According to r²SCAN, a Si dangling bond (backed by two Ge and one Si) with B in place of the Si near the interface of HfO2/SiO2 on Si0.75Ge0.25(001) strained to Si (0.6 Å inside Si0.75Ge0.25 from its lower (001) interface with SiO2 (interface 4)) (remark: one site in one model; not checked against measurements) has a passivation reaction energy (negative if exothermic) exchanging atoms with α-rhombohedral B and Si (Fermi level at mid-gap of Si0.75Ge0.25) of 0.68 eV.